Crystal & Symmetry & Functional & Near-Fermi-level density of states (DOS, window half-width ≈ 0.4 eV) [states/eV per atom] & Spin polarisation near the Fermi level [%] & Maximum local spin moment [μ_B] \\
\hline
trigonal VNBr & P-3m1 & PBE+D3(BJ) & 0.695 & 26.23 & 0.799 \\